{"formula": "Mn3Ti3Te2O16", "sg": "Cm", "xc": "r2SCAN+U", "electron DOS effective mass [mₑ]": 8.3, "conduction band effective density of states Nc at 300 K [per cm³]": 6e+20, "energy offset of the next same-spin conduction band [eV]": 0.66, "spin splitting between the conduction band edges [eV]": 0.01, "effective mass of holes [mₑ]": 5.7, "DOS effective mass m*_DOS (holes) [mₑ]": 5.7}
{"formula": "neodymium dioxymonocyanamide", "sg": "P-3m1", "xc": "r²SCAN", "electron DOS effective mass [mₑ]": 1.5, "conduction band effective density of states Nc at 300 K [per cm³]": 4.4e+19, "ΔE to next CB [eV]": 1.06, "effective mass of holes [mₑ]": 3.0, "DOS effective mass m*_DOS (holes) [mₑ]": 7.2, "Nv at 300 K [per cm³]": 4.8e+20}
{"formula": "Cr2SeS3", "sg": "P3m1", "xc": "r2SCAN+rVV10", "electron DOS effective mass [mₑ]": 7.4, "conduction band effective density of states Nc at 300 K [per cm³]": 5.1e+20, "energy offset of the next same-spin conduction band [eV]": 0.00, "effective mass of holes [mₑ]": 5.9, "DOS effective mass m*_DOS (holes) [mₑ]": 7.4, "Nv at 300 K [per cm³]": 5e+20}
{"formula": "Al3H7S", "sg": "P3m1", "xc": "r2SCAN+rVV10", "electron DOS effective mass [mₑ]": 4.5, "conduction band effective density of states Nc at 300 K [per cm³]": 2.4e+20, "ΔE to next CB [eV]": 1.42, "effective mass of holes [mₑ]": 2.3, "DOS effective mass m*_DOS (holes) [mₑ]": 4.7, "Nv at 300 K [per cm³]": 2.5e+20}
{"formula": "La2MnVO6", "sg": "P21/c", "xc": "r2SCAN+U", "electron DOS effective mass [mₑ]": 1.5, "conduction band effective density of states Nc at 300 K [per cm³]": 4.5e+19, "energy offset of the next same-spin conduction band [eV]": 0.01, "spin splitting between the conduction band edges [eV]": 0.81, "effective mass of holes [mₑ]": 1.0, "DOS effective mass m*_DOS (holes) [mₑ]": 1.0}
{"formula": "ZnGa2TeS3", "sg": "P1", "xc": "r²SCAN", "electron DOS effective mass [mₑ]": 0.23, "conduction band effective density of states Nc at 300 K [per cm³]": 2.9e+18, "ΔE to next CB [eV]": 0.84, "effective mass of holes [mₑ]": 0.75, "DOS effective mass m*_DOS (holes) [mₑ]": 1.8, "Nv at 300 K [per cm³]": 6.2e+19}
{"formula": "TbMnO4", "sg": "I41/amd", "xc": "r2SCAN+U", "electron DOS effective mass [mₑ]": 6.7, "conduction band effective density of states Nc at 300 K [per cm³]": 4.4e+20, "energy offset of the next same-spin conduction band [eV]": 0.46, "effective mass of holes [mₑ]": 5.0, "DOS effective mass m*_DOS (holes) [mₑ]": 4.5, "Nv at 300 K [per cm³]": 2.4e+20}
{"formula": "indium oxyfluoride", "sg": "P41212", "xc": "r²SCAN", "electron DOS effective mass [mₑ]": 0.30, "conduction band effective density of states Nc at 300 K [per cm³]": 4.2e+18, "ΔE to next CB [eV]": 4.57, "effective mass of holes [mₑ]": 3.4, "DOS effective mass m*_DOS (holes) [mₑ]": 3.1, "Nv at 300 K [per cm³]": 1.4e+20}
{"formula": "K3Na2TcO6", "sg": "C2/m", "xc": "r²SCAN", "electron DOS effective mass [mₑ]": 3.0, "conduction band effective density of states Nc at 300 K [per cm³]": 1.3e+20, "ΔE to next CB [eV]": 0.21, "effective mass of holes [mₑ]": 6.7, "DOS effective mass m*_DOS (holes) [mₑ]": 9.7, "Nv at 300 K [per cm³]": 7.6e+20}
{"formula": "Ag6W3O8(TeO3)4", "sg": "C2/c", "xc": "r²SCAN", "electron DOS effective mass [mₑ]": 8.4, "conduction band effective density of states Nc at 300 K [per cm³]": 6.1e+20, "ΔE to next CB [eV]": 0.00, "effective mass of holes [mₑ]": 16, "DOS effective mass m*_DOS (holes) [mₑ]": 14, "Nv at 300 K [per cm³]": 1.4e+21}
{"formula": "LiGa2SbO6", "sg": "C2/c", "xc": "r²SCAN", "electron DOS effective mass [mₑ]": 0.34, "conduction band effective density of states Nc at 300 K [per cm³]": 4.9e+18, "ΔE to next CB [eV]": 2.53, "effective mass of holes [mₑ]": 3.0, "DOS effective mass m*_DOS (holes) [mₑ]": 9.4, "Nv at 300 K [per cm³]": 7.2e+20}
{"formula": "zirconium tungstate", "sg": "C2/m", "xc": "r2SCAN+rVV10", "electron DOS effective mass [mₑ]": 1.6, "conduction band effective density of states Nc at 300 K [per cm³]": 5.3e+19, "ΔE to next CB [eV]": 0.04, "effective mass of holes [mₑ]": 2.3, "DOS effective mass m*_DOS (holes) [mₑ]": 3.6, "Nv at 300 K [per cm³]": 1.7e+20}
{"formula": "NbCoGe", "sg": "F-43m", "xc": "r²SCAN", "electron DOS effective mass [mₑ]": 3.7, "conduction band effective density of states Nc at 300 K [per cm³]": 1.8e+20, "ΔE to next CB [eV]": 0.00, "effective mass of holes [mₑ]": 1.0, "DOS effective mass m*_DOS (holes) [mₑ]": 6.3, "Nv at 300 K [per cm³]": 3.9e+20}
{"formula": "Ba4FeTi2O10", "sg": "Cmce", "xc": "r2SCAN+U", "electron DOS effective mass [mₑ]": 2.2, "conduction band effective density of states Nc at 300 K [per cm³]": 8.3e+19, "energy offset of the next same-spin conduction band [eV]": 0.00, "spin splitting between the conduction band edges [eV]": 0.29, "effective mass of holes [mₑ]": 13, "DOS effective mass m*_DOS (holes) [mₑ]": 9.2}
{"formula": "CsSrHF2", "sg": "P4/mmm", "xc": "r²SCAN", "electron DOS effective mass [mₑ]": 1.5, "conduction band effective density of states Nc at 300 K [per cm³]": 4.7e+19, "ΔE to next CB [eV]": 0.55, "effective mass of holes [mₑ]": 0.90, "DOS effective mass m*_DOS (holes) [mₑ]": 1.6, "Nv at 300 K [per cm³]": 5.2e+19}
{"formula": "BeSnAsP", "sg": "Cc", "xc": "r²SCAN", "electron DOS effective mass [mₑ]": 0.73, "conduction band effective density of states Nc at 300 K [per cm³]": 1.6e+19, "ΔE to next CB [eV]": 0.09, "effective mass of holes [mₑ]": 0.32, "DOS effective mass m*_DOS (holes) [mₑ]": 0.53, "Nv at 300 K [per cm³]": 9.6e+18}
{"formula": "RbNaPb2As2", "sg": "P3m1", "xc": "r2SCAN+rVV10", "electron DOS effective mass [mₑ]": 0.41, "conduction band effective density of states Nc at 300 K [per cm³]": 6.6e+18, "ΔE to next CB [eV]": 0.52, "effective mass of holes [mₑ]": 0.41, "DOS effective mass m*_DOS (holes) [mₑ]": 1.4, "Nv at 300 K [per cm³]": 4.3e+19}
{"formula": "Cs3LiCo2Br8", "sg": "P-3m1", "xc": "r2SCAN+U+rVV10", "electron DOS effective mass [mₑ]": 9.4, "conduction band effective density of states Nc at 300 K [per cm³]": 7.3e+20, "energy offset of the next same-spin conduction band [eV]": 0.05, "effective mass of holes [mₑ]": 11, "DOS effective mass m*_DOS (holes) [mₑ]": 7.1, "Nv at 300 K [per cm³]": 4.8e+20}
{"formula": "KTl4Cl5", "sg": "Immm", "xc": "r2SCAN+rVV10", "electron DOS effective mass [mₑ]": 0.92, "conduction band effective density of states Nc at 300 K [per cm³]": 2.2e+19, "ΔE to next CB [eV]": 0.20, "effective mass of holes [mₑ]": 0.81, "DOS effective mass m*_DOS (holes) [mₑ]": 1.5, "Nv at 300 K [per cm³]": 4.7e+19}
{"formula": "Tl6CdCl8", "sg": "Fm-3m", "xc": "r2SCAN+rVV10", "electron DOS effective mass [mₑ]": 0.34, "conduction band effective density of states Nc at 300 K [per cm³]": 4.9e+18, "ΔE to next CB [eV]": 0.40, "effective mass of holes [mₑ]": 0.61, "DOS effective mass m*_DOS (holes) [mₑ]": 1.3, "Nv at 300 K [per cm³]": 3.8e+19}
{"formula": "KHoZnSe3", "sg": "Cmcm", "xc": "r2SCAN+rVV10", "electron DOS effective mass [mₑ]": 0.72, "conduction band effective density of states Nc at 300 K [per cm³]": 1.5e+19, "ΔE to next CB [eV]": 0.32, "effective mass of holes [mₑ]": 0.62, "DOS effective mass m*_DOS (holes) [mₑ]": 1.1, "Nv at 300 K [per cm³]": 2.8e+19}
{"formula": "scandium(III) sulfide", "sg": "C2/c", "xc": "r²SCAN", "electron DOS effective mass [mₑ]": 0.63, "conduction band effective density of states Nc at 300 K [per cm³]": 1.3e+19, "ΔE to next CB [eV]": 0.98, "effective mass of holes [mₑ]": 0.58, "DOS effective mass m*_DOS (holes) [mₑ]": 0.64, "Nv at 300 K [per cm³]": 1.3e+19}
{"formula": "K2TlAsF6", "sg": "P1", "xc": "r²SCAN", "electron DOS effective mass [mₑ]": 1.2, "conduction band effective density of states Nc at 300 K [per cm³]": 3.2e+19, "ΔE to next CB [eV]": 0.59, "effective mass of holes [mₑ]": 1.8, "DOS effective mass m*_DOS (holes) [mₑ]": 2.0, "Nv at 300 K [per cm³]": 7.2e+19}
{"formula": "Sr2GaVO6", "sg": "Fm-3m", "xc": "r²SCAN", "electron DOS effective mass [mₑ]": 5.1, "conduction band effective density of states Nc at 300 K [per cm³]": 2.9e+20, "ΔE to next CB [eV]": 0.29, "effective mass of holes [mₑ]": 1.8, "DOS effective mass m*_DOS (holes) [mₑ]": 5.1, "Nv at 300 K [per cm³]": 2.9e+20}